DFT results

crystal	space group	method	remark	relative total energy (Pmma phase taken as zero) [meV atom⁻¹]
Cu1 Mo1	Pnma	hybrid DFT (HSE06)	doubtful: it includes the strain energy of another functional's geometry	9.38